First-principles data

## amorphous InGaZnO4 (cooled at 3 K/ps), In atom (bonded to 6 O; 3.77 Å from the defect) at an O vacancy with one H 4.4 Å away (charge +1; as H on metal; the missing O was bonded to 2 Ga and 1 Zn; the metals nearest to the vacant site are Ga at 1.8 Å, Ga at 2.0 Å, Zn at 2.7 Å, Zn at 2.9 Å and Zn at 3.2 Å)
r²SCAN results
remark: not checked against measurements; a learned potential made the glass; without the cell's charged background, about 0.2 eV higher per unit of positive charge; with the core hole its sign may differ
initial-state In 1s core-level binding energy shift relative to the In average in the defect-free film: -0.27 eV
defect-induced initial-state shift in the In 1s binding energy of the same atom: -0.41 eV